SrTi4O8 (R-3m), Zr substituting for Ti (site 1 of 2), 1 in 8 by HSE06 => density of states within about 0.4 eV of the Fermi level 0.302 states/eV per atom
MgCdZnSe3 (No. 156), Al on the Zn site (Al_Zn) (site 2 of 2), 1 of 6 replaced by r2SCAN => lattice constant a 4.204 Å, lattice constant c 20.56 Å, mean distance from the doped site to its 4 nearest neighbours 2.455 Å, change in volume per atom 1.284 %